DFT results

crystal; symmetry; theory; result
Rb6(PF6)F6; R-3; HSE; calculated band-gap energy 0.12 eV
YRu2As2; I4/mmm; r²SCAN; mean interband ε″ (800–2500 nm) 22
Sr2SnO4; Pbam; r²SCAN; electron effective mass 0.38 m_e
Y4Rh2In5; P2/m; r²SCAN; "average QTAIM atomic volume of Y 16.5 Å3; average QTAIM atomic volume of Rh 24.4 Å3; average QTAIM atomic volume of In 30.0 Å3"
SrCuMgF6; P-31c; HSE; calculated band-gap energy 4.43 eV
Ba6PN2I3; C2/m; r²SCAN+rVV10; "mean net atomic charge of Ba from Bader analysis 1.33 e; mean net atomic charge of P from Bader analysis -1.84 e; mean net atomic charge of N from Bader analysis -1.87 e; mean net atomic charge of I from Bader analysis -0.80 e"
Rb4Hg2O; C2/m; r²SCAN; "Hg 5d partial density of states at the Fermi level per eV per Hg atom 0.002; O 2p partial density of states at the Fermi level per eV per O atom 0.063"
C14H18F4I2N2S2; P-1; r²SCAN+rVV10 shifted to the HSE06 gap; "n_∞ 1.81; high-frequency dielectric constant 3.27; RI at 589 nm 1.85; birefringence Δn at long wavelengths 0.314; birefringence value (Δn) at λ = 589 nm 0.365; Abbe coefficient 26"
CrTi(PO4)2; P1; r²SCAN+U shifted to the HSE06 gap; "n_∞ 1.88; high-frequency dielectric constant 3.53; RI at 589 nm 1.79; birefringence Δn at long wavelengths 0.162; birefringence value (Δn) at λ = 589 nm 0.087; photon energy hν at the 1 per micron onset of direct absorption 1.63 eV"
Mg3RuRh2In3; P-62m; r²SCAN; "In 5p orbital occupancy per atom 2.4; occupied In 5p band center relative to the Fermi level -3.20 eV"
LiIn4Cl5; I4/m; r²SCAN+rVV10 shifted to the HSE06 gap; "refractive index perpendicular to the c axis at 589 nm 2.58; refractive index for 589 nm light polarised parallel to the c-axis 2.62"
Ta5Mn4Ru; P4/mmm; r²SCAN; "imaginary part of the interband dielectric function at 3 eV 28; imaginary part of the interband dielectric function at 5 eV 16"
ordered In0.5Ga0.5F3; R-3; r²SCAN shifted to the HSE06 gap; "n_∞ 1.47; high-frequency dielectric constant 2.15; RI at 589 nm 1.47; birefringence Δn at long wavelengths 0.001; birefringence value (Δn) at λ = 589 nm 0.001; Abbe coefficient 85"
Li5Rh3O8; P-1; r²SCAN; "Rh 4d orbital occupancy per atom 7.1; occupied Rh 4d band centre relative to the VBM -3.03 eV; O 2p orbital occupancy per atom 5.0; occupied O 2p band centre relative to the VBM -3.90 eV"
Ce3NiPt2InSn2; Amm2; r²SCAN; "Ce 5d orbital occupancy per atom 2.2; occupied Ce 5d band center relative to the Fermi level -2.70 eV; Ce 4f orbital occupancy per atom 1.2; occupied Ce 4f band center relative to the Fermi level -0.29 eV; Ni 3d orbital occupancy per atom 8.9; occupied Ni 3d band center relative to the Fermi level -1.87 eV"
Pd(O2)Cl2; P-1; r²SCAN+rVV10; formation energy from the elements -0.42 eV atom⁻¹
Cs2KInBr6; P21/c; r²SCAN+rVV10; "single-crystal elastic constant C11 21.3 GPa; single-crystal elastic constant C12 18.1 GPa; single-crystal elastic constant C13 15.4 GPa; single-crystal elastic constant C22 22.7 GPa; single-crystal elastic constant C23 10.8 GPa; single-crystal elastic constant C33 32.0 GPa"
Zr5PtZn4; P4/mmm; r²SCAN; "density of states at the Fermi level with spin-orbit coupling 0.59 per eV per atom; cohesive energy with SOC 4.34 eV atom⁻¹"
Ca3CrN4; Pnma; r²SCAN; D_calc 3.50 g cm⁻³
Y12Co6Pd; Im-3; r²SCAN; "plasma energy ħω_p 1.61 eV; square root of the mean-square Fermi velocity 1.71 ×10⁵ m/s; product of electrical resistivity ρ and carrier mean free path λ 36.4 ×10⁻¹⁶ Ω m²; transport spin polarization -5 %"
Zn2GeSe4; I-4; HSE; "calculated E_g^dir 2.02 eV; calculated band gap with SOC 1.88 eV; calculated lowest direct bandgap including spin-orbit interaction 1.88 eV"
Cs2K2HgSb2; R-3m; HSE; "calculated E_g^dir 1.50 eV; calculated band gap with SOC 1.31 eV; calculated lowest direct bandgap including spin-orbit interaction 1.31 eV"
TlAuUTe3; P21/m; r²SCAN+rVV10; "saturation magnetization 0.12 T; spin polarization P at the Fermi energy 74 %"
C8H12Ag2FeN4O2S2; P21/c; r²SCAN+rVV10; "hole effective mass along the b axis 11 m_e; valence-band hole effective mass at an angle of 5° to the reciprocal axis a* 14 m_e; hole effective mass m_h* at 5° from [001] 24 m_e"
Mo4Mn2Zn3C3; C2/c; r²SCAN; μ_Mn 2.82 μB
Sr4Mn3Ge3O15; P63/m; r²SCAN+U; "logarithmic volume derivative of the magnetic moment 0.29; modulus of hydrostatic compression 106 GPa"
Ba2PdCu3Sn4; P-4m2; r²SCAN; ρ × λ (worst axis) 45.1 ×10⁻¹⁶ Ω m²
Bi4TaO8Cl; P4/mmm; HSE; "calculated E_g^dir 2.83 eV; calculated band gap with SOC 2.28 eV; calculated lowest direct bandgap including spin-orbit interaction 2.59 eV"
HgAlSe; P-6m2; r²SCAN+rVV10; formation energy from the elements -0.46 eV atom⁻¹
Tl2SrTa2O7; I4/mmm; r²SCAN; "electron density-of-states effective mass 1.1 m_e; effective density of states in the conduction band at 300 K 2.9e+19 cm⁻³; E_CB2 − E_CB1 0.10 eV; effective mass of holes 1.5 m_e; m*_DOS,h 4.5 m_e; effective valence band density of states (300 K) 2.4e+20 cm⁻³"
Cs3CdBr5; I4/mcm; r²SCAN+rVV10; energy separation between the two highest valence bands 0.00 eV
NiRh2Al4; R-3m; r²SCAN; "single-crystal elastic constant C11 290 GPa; single-crystal elastic constant C12 114 GPa; single-crystal elastic constant C13 107 GPa; single-crystal elastic constant C33 264 GPa; single-crystal elastic constant C44 77.1 GPa; single-crystal elastic constant C14 1.1 GPa"